DFT results

According to r2SCAN+D3(BJ)-ATM, Li_{i}⁰ in In7ScN8 (C2/m) (relative to the pure elements, supercell of 32 atoms) has a ΔEf of 2.65 eV.
At the HSE06 level, Ir_{Cu}⁰ in Al3Cu2NiIr2 (Cmm2) (relative to the pure elements, supercell of 32 atoms) (remark: doubtful: it includes the strain energy of another functional's geometry) shows a ΔEf of -0.19 eV.
At the HSE06 level, a neutral N-on-Al antisite (next to 4 C) in AlNbCN (P3m1) (36-atom cell, from the pure elements) (remark: doubtful: it includes the strain energy of another functional's geometry) shows a ΔEf of 5.79 eV.
According to MACE-MPA-0 (machine-learned potential), Mn_{V}⁰ in Mn3V2Ta (P4/mmm) (relative to the pure elements, supercell of 24 atoms) has a ΔEf of 0.83 eV.
At the MACE-MPA-0 (machine-learned potential) level, V_{O}⁰ in Zn2Sr2Sb2O (P63/mmc) (relative to the pure elements, supercell of 42 atoms) shows a ΔEf of 3.90 eV.
According to LDA, P_{As}⁰ in Al3InP3As (C2) (relative to the pure elements, supercell of 48 atoms) (remark: doubtful: it includes the strain energy of another functional's geometry) has a ΔEf of -0.24 eV.
At the PBEsol level, Ta_{i}⁰ in Mo3W2Ta2P7 (P3m1) (relative to the pure elements, supercell of 56 atoms) shows a ΔEf of 6.52 eV.
According to PBEsol, a neutral Zr-on-W antisite in ZrV4W (F-43m) (24-atom cell, from the pure elements) has a ΔEf of 0.42 eV.
At the PET-OMat-S (machine-learned potential) level, V_{Ga}⁰ (4-fold site) in zinc gallium oxide (Imma) (relative to the pure elements, supercell of 28 atoms) shows a ΔEf of 7.84 eV.
At the BEEF-vdW level, Ag_{Cu}⁰ in CuAg4 (I4/mmm) (supercell of 25 atoms, under copper-rich conditions) shows a ΔEf of -0.09 eV.
According to r²SCAN, Co_{Fe}⁰ in Co4FeNb (F-43m) (relative to the pure elements, supercell of 24 atoms) (remark: doubtful: it includes the strain energy of another functional's geometry) has a ΔEf of 0.09 eV.
According to r²SCAN, Hf_{Rh}⁰ in GaZn2Rh4Hf (P4/mmm) (relative to the pure elements, supercell of 32 atoms) has a ΔEf of 2.26 eV.